Calculated properties

Nb₃WO₈ (#65); r2SCAN meta-GGA; density of states within about 0.4 eV of the Fermi energy 0.407 states/eV per atom
TiAsCl (P3m1), -1% biaxial strain in the (0001) plane; PBE+D3(BJ); volume per atom 20 Å^3/atom